According to r2SCAN+rVV10, SrMg₂Sb₂ (P3̄m1) has a valence-band hole effective mass within the ab plane of 0.51 m_0 and a c-axis hole mass mh,c of 0.46 m_0.